DFT results

O₃SrTa in I4/mcm | r2SCAN | atomic volume 13.1 Å3/atom
C₂H₂Cl₄ in P2₁/c, at 1 GPa | r2SCAN+D3(BJ) | atomic volume 16.5 Å3/atom
CoGaRhTi in F4̄3m | SevenNet-0 (machine-learned potential) (remark: not the ground state) | Voigt–Reuss–Hill shear modulus 17.96 GPa | E_VRH 52.09 GPa | elastic stiffness constant C11 175.7 GPa | elastic stiffness constant C12 174.1 GPa | elastic stiffness constant C44 56.11 GPa | Poisson's ratio (Voigt–Reuss–Hill average) 0.450
FeCo2B in Pnma | PBEsol | electronic density of states near the Fermi level (within about 0.4 eV) 0.951 states/eV per atom | spin polarization around the Fermi energy -49.88 % | maximum spin magnetic moment on a single atom 2.270 μB